First-principles data

hybrid DFT (HSE06) predicts that lead magnesium tin telluride (Pb2MgSnTe4) [No. 160] has an a-axis length of 4.482 Å, a c-axis lattice parameter of 43.97 Å, a mass density of 6.955 g/cm3, a mean nearest-neighbor separation of 3.135 Å, a minimum distance from Te to its nearest neighbors of 3.009 Å and a longest Te–neighbour distance in the first coordination sphere of 3.279 Å.
DFT (r2SCAN) predicts that yttrium oxide (Y2O3) [No. 60] (external pressure of 15 GPa) has an a-axis length of 8.077 Å, a lattice parameter b of 5.617 Å, a c-axis lattice parameter of 5.731 Å, a mass density of 5.768 g/cm3, a mean nearest-neighbor separation of 2.183 Å and a minimum distance from Y to its nearest neighbors of 2.182 Å. As measured, Y2O3 (cubic, Ia-3) at ambient pressure has a density of 5.03 g/cm³ (theoretical density).